[HISS + one-dimensional multiphonon theory with HSE06 coupling] diamond-cubic Ge (Fd-3m), phosphorus–vacancy pair (VGe–PGe), net magnetization 1 μB (q = 0), 0 μB (q = -1) (remark: the spin is unsure; a lower electronic state was found; from an extrapolated curve; near or past the s-wave limit, so it only shows fast capture; such values missed their lab check badly, and real capture can be far faster): direct multiphonon capture cross-section at 300 K (hole capture at charge -1) = 5.6e-14 cm²